lithium aluminum selenide (LiAlSe2) [No. 65] by DFT (r2SCAN) -> magnetization M 0.00 μB per atom